{"formula": "LiScTaCoCu2Al3", "sg": "Pm", "xc": "r²SCAN+SOC", "electronic density of states near the Fermi level (within about 0.2 eV) [states/eV per atom]": 0.651}